{"compound": "RbMo3Te3", "space_group": "P63/m", "system": "(0001) surface, 6.9 Å film", "method": "GGA-PBEsol", "mean nearest-neighbour distance [Å]": 2.785, "film thickness (nucleus to nucleus) [Å]": 4.780, "smallest interatomic separation [Å]": 2.446}
{"compound": "CsI", "system": "(001) film, about 8 Å thick, with K for the outermost Cs", "method": "GGA-PBEsol", "mean nearest-neighbour distance [Å]": 3.380, "thickness d from the bottommost to the topmost atom [Å]": 3.536, "first-neighbor distance from a substitutional site to the film's host atoms [Å]": 3.380}
{"compound": "BiSbTe3", "space_group": "R3m, no. 160", "system": "2D sheet, 1 layer", "method": "PBE+D3(BJ)", "mean nearest-neighbour distance [Å]": 3.051, "thickness d from the bottommost to the topmost atom [Å]": 7.503, "cell length a [Å]": 4.292}
{"compound": "Ni2GaAs (010) surface", "space_group": "Pmc2_1, no. 26", "system": "11.6 Å film", "method": "GGA-PBE", "mean nearest-neighbour distance [Å]": 2.340, "film thickness (nucleus to nucleus) [Å]": 9.909, "smallest interatomic separation [Å]": 2.252}
{"compound": "lithium nickel oxide (100) surface", "space_group": "C2/m, no. 12", "system": "4.8 Å film", "method": "GGA-PBE", "mean nearest-neighbour distance [Å]": 1.846, "film thickness (nucleus to nucleus) [Å]": 4.333, "smallest interatomic separation [Å]": 1.816}
{"compound": "germanium diselenide (110) surface", "space_group": "I-42d, no. 122", "system": "8.6 Å film", "method": "GGA-PBE", "mean nearest-neighbour distance [Å]": 2.318, "film thickness (nucleus to nucleus) [Å]": 8.743, "smallest interatomic separation [Å]": 2.178}
{"compound": "diiron arsenide (001) surface", "space_group": "P4/nmm, no. 129", "system": "11.6 Å film", "method": "GGA-PBEsol", "mean nearest-neighbour distance [Å]": 2.385, "film thickness (nucleus to nucleus) [Å]": 9.166, "smallest interatomic separation [Å]": 2.315}
{"compound": "AuCuSn2 (11-20) surface", "space_group": "P-3m1, no. 164", "system": "6.5 Å film", "method": "GGA-PBE", "mean nearest-neighbour distance [Å]": 2.692, "film thickness (nucleus to nucleus) [Å]": 4.304, "smallest interatomic separation [Å]": 2.648}
{"compound": "rucklidgeite (PbBi2Te4)", "space_group": "R-3m", "system": "sheet, 1 layer", "method": "rev-vdW-DF2", "mean nearest-neighbour distance [Å]": 3.143, "thickness d from the bottommost to the topmost atom [Å]": 11.41, "cell length a [Å]": 4.441}
{"compound": "hcp ruthenium (10-10) surface", "space_group": "P6_3/mmc, no. 194", "system": "11.6 Å film", "method": "GGA-PBEsol", "mean nearest-neighbour distance [Å]": 2.609, "film thickness (nucleus to nucleus) [Å]": 9.889, "smallest interatomic separation [Å]": 2.590}
{"compound": "Sc4AlN5 (100) surface", "space_group": "C2/m, no. 12", "system": "13.6 Å film", "method": "GGA-PBE", "mean nearest-neighbour distance [Å]": 2.096, "film thickness (nucleus to nucleus) [Å]": 12.29, "smallest interatomic separation [Å]": 1.882}
{"compound": "NiAs-type chromium antimonide (11-20) surface", "system": "4.0 Å film", "method": "GGA-PBE", "mean nearest-neighbour distance [Å]": 2.705, "film thickness (nucleus to nucleus) [Å]": 2.914, "smallest interatomic separation [Å]": 2.705}
{"compound": "orthorhombic tungsten ditelluride", "system": "2D sheet, 2 layers", "method": "PBE+D3(BJ)", "mean nearest-neighbour distance [Å]": 2.748, "thickness d from the bottommost to the topmost atom [Å]": 11.07, "average spacing between neighboring layers [Å]": 6.888}
{"compound": "NiS", "space_group": "P42/mmc", "system": "(101) surface, 8.5 Å film", "method": "GGA-PBEsol", "mean nearest-neighbour distance [Å]": 2.120, "film thickness (nucleus to nucleus) [Å]": 6.855, "smallest interatomic separation [Å]": 2.081}
{"compound": "gamma-InSe", "space_group": "R3m", "system": "sheet, 3 layers", "method": "r2SCAN+D3(BJ)", "mean nearest-neighbour distance [Å]": 2.645, "thickness d from the bottommost to the topmost atom [Å]": 22.24, "average spacing between neighboring layers [Å]": 8.459}
{"compound": "Hf4AuZn (100) surface", "space_group": "C2/m, no. 12", "system": "11.4 Å film", "method": "GGA-PBEsol", "mean nearest-neighbour distance [Å]": 2.856, "film thickness (nucleus to nucleus) [Å]": 9.161, "smallest interatomic separation [Å]": 2.804}